{"compound": "monoclinic Cu2HgSnSe2Te2", "space_group": "No. 5", "method": "PBEsol", "formation energy from the elements [eV atom⁻¹]": -0.2}
{"compound": "rock-salt hafnium monocarbide", "space_group": "No. 225", "system": "ε_[110] = +0.5%, uniaxial", "method": "PET-OMat-S (machine-learned potential)", "lowest zone-centre optic mode frequency (negative when imaginary) [cm^-1]": 356.4}
{"compound": "rhombohedral Sc2SeS", "space_group": "No. 166", "method": "HSE06", "remark": "without LO-TO splitting", "highest phonon wavenumber at q = 0 (without LO–TO splitting) [cm^-1]": 356}
{"compound": "rhombohedral Li2HfWO6", "space_group": "No. 148", "method": "PET-OMAD-S (machine-learned potential)", "bulk elastic modulus [GPa]": 137}
{"compound": "hexagonal zirconium disilicide", "space_group": "No. 181", "method": "MS-PBEl", "calculated energy gap [eV]": 0.0, "measured": "ZrSi2 (Cmcm): band gap 0 eV (metallic, no gap)"}
{"compound": "hexagonal BaPbSe2", "space_group": "No. 194", "system": "in the BaCaSe2 lattice", "method": "SG4", "lowest zone-centre optic mode frequency (negative when imaginary) [cm^-1]": 36.45}
{"compound": "hexagonal Cs2AgAuTe2", "space_group": "No. 187", "system": "ε_[0001] = -0.5%, uniaxial", "method": "r2SCAN", "remark": "without LO-TO splitting", "highest phonon wavenumber at q = 0 (without LO–TO splitting) [cm^-1]": 134}
{"compound": "monoclinic LaYTa2O8", "space_group": "No. 3", "method": "r2SCAN+rVV10", "formation energy from the elements [eV atom⁻¹]": -3.6}
{"compound": "HfTaMo4", "space_group": "Cmmm", "system": "on the lattice of TiTaMo4", "method": "r2SCAN", "e-ph coupling constant": 0.223, "conduction-electron mean free path at room temperature [nm]": 18.05}
{"compound": "tetragonal Ca2YZn3", "space_group": "No. 123", "method": "HSE06", "DOS near EF (about ±0.2 eV) [states/eV per atom]": 0.599}
{"compound": "monoclinic arsenic(III) selenide", "space_group": "No. 12", "system": "ε_[100] = -1.5%, uniaxial", "method": "rVV10", "remark": "without LO-TO splitting", "highest phonon wavenumber at q = 0 (without LO–TO splitting) [cm^-1]": 226}
{"compound": "monoclinic Cu2CdSiO4", "space_group": "No. 12", "method": "BEEF-vdW", "remark": "doubtful", "directional harmonic mean hole mass ⟨1/mh*⟩⁻¹ [mₑ]": 2.182}
{"compound": "rhombohedral In3AlSb2As2", "space_group": "No. 160", "system": "biaxially strained by -2.4% in the (0001) plane", "method": "PBEsol", "DOS near EF (about ±0.2 eV) [states/eV per atom]": 0.047, "total energy per atom referenced to zero strain [meV/atom]": 11.34, "average in-plane stress (tensile positive) [GPa]": -2.608}
{"compound": "orthorhombic bromine chloride", "space_group": "No. 63", "system": "biaxially strained by +1% in the (100) plane", "method": "rVV10", "remark": "doubtful: it relaxed to a cell whose proportions differ from the given one's by over 8%", "total energy per atom referenced to zero strain [meV/atom]": 0.682, "average in-plane stress (tensile positive) [GPa]": 0.400}
{"compound": "tetragonal Rb2SeCl4I2", "space_group": "No. 139", "method": "r2SCAN", "cell volume per atom [Å^3/atom]": 34}
{"compound": "tetragonal V5RuSi2", "space_group": "No. 115", "method": "PET-OMAD-S (machine-learned potential)", "remark": "without LO-TO splitting", "highest phonon wavenumber at q = 0 (without LO–TO splitting) [cm^-1]": 384}
{"compound": "tetragonal silver gallium diselenide", "space_group": "No. 115", "method": "r2SCAN", "formation energy from the elements [eV atom⁻¹]": -0.5, "measured": "AgGaSe2 (I-42d): formation enthalpy -239.4 kJ/mol (298 K, EMF)"}
{"compound": "Cs2RbNbSe3Te", "space_group": "Cm", "method": "r2SCAN", "Rb–neighbour distance averaged over the 13 closest atoms [angstrom]": 4.103, "Cs–neighbour distance averaged over the 13 closest atoms [angstrom]": 4.117}
{"compound": "orthorhombic TiTa2W3", "space_group": "No. 38", "method": "PBEsol", "bulk elastic modulus [GPa]": 240}
{"compound": "monoclinic KNa2TlBr2Cl2", "space_group": "No. 10", "method": "HSE03", "cell volume per atom [Å^3/atom]": 30}
{"compound": "cubic Zr2RuRh", "space_group": "No. 225", "method": "WC", "DOS near EF (about ±0.2 eV) [states/eV per atom]": 0.772, "average electron speed at the Fermi level [10⁵ m/s]": 3.846}
{"compound": "trigonal NbWTiC3", "space_group": "No. 156", "method": "PBEsol", "bulk elastic modulus [GPa]": 217}
{"compound": "hexagonal Zr4InGeN2", "space_group": "No. 187", "method": "WC", "cell volume per atom [Å^3/atom]": 16}
{"compound": "orthorhombic MgCdPtO4", "space_group": "No. 74", "method": "PBEsol", "directional harmonic mean hole mass ⟨1/mh*⟩⁻¹ [mₑ]": 1.865, "isotropic shear modulus μ (Hill approximation) [GPa]": 42.77, "E_Hill [GPa]": 116.8, "ω_max(Γ) of the simulation cell [cm^-1]": 633.0, "isotropic Poisson ratio (VRH)": 0.365, "polycrystalline longitudinal elastic wave velocity vl [km/s]": 5.097}
{"compound": "Ru6ZnGaSn4", "space_group": "P6/mmm", "method": "PBEsol+DMFT", "largest persistent d-electron local moment in the paramagnet [Bohr magnetons]": 0.411, "maximum instantaneous local moment of a d shell [Bohr magnetons]": 1.535, "ratio of the quasiparticle effective mass to the band mass": 1.446}
{"compound": "tetragonal IrNiCu", "space_group": "No. 107", "system": "at 7.5 gigapascals", "method": "LDA", "cell volume per atom [Å^3/atom]": 11}
{"compound": "monoclinic K2SrCd2S4", "space_group": "No. 12", "system": "in the K2SrZn2S4 lattice", "method": "SCAN0", "calculated energy gap [eV]": 3.7}
{"compound": "triclinic Mg4Cd2TeSe5", "space_group": "No. 1", "method": "revTPSS", "directional harmonic mean hole mass ⟨1/mh*⟩⁻¹ [mₑ]": 0.456}
{"compound": "monoclinic Rb2SiF2Cl4", "space_group": "No. 12", "method": "WC", "CBM effective mass [mₑ]": 0.61}
{"compound": "trigonal PNSe", "space_group": "No. 145", "method": "LDA", "formation energy from the elements [eV atom⁻¹]": -0.1}
{"compound": "C40 vanadium disilicide", "system": "+2% equibiaxial strain in (11-20), other strain components zero", "method": "WC", "calculated energy gap [eV]": 0.0, "measured": "unstrained VSi2 (P6222): band gap 0 eV (a metal, no gap)"}
{"compound": "rhombohedral PdNi2Ge4", "space_group": "No. 166", "system": "+4.5% equibiaxial strain in (0001), other strain components zero", "method": "PET-OMat-S (machine-learned potential)", "total energy per atom referenced to zero strain [meV/atom]": 47.06, "average in-plane stress (tensile positive) [GPa]": 9.428}